When the (110) Zr₃Ti₂Zn surface (P4/mmm) (6.4 Å thick) is calculated with PET-MAD-S 1.6 (machine-learned potential), the surface formation energy is 1.81 J/m². When a neutral Ti-on-Zr antisite in a sheet of Zr2TiSe6 (36-atom cell) is calculated with r²SCAN, the thickness d from the bottommost to the topmost atom is 3.083 Å, the average nearest-neighbor outward relaxation at the defect site is -0.103 Å and the maximum host-atom displacement is 0.106 Å.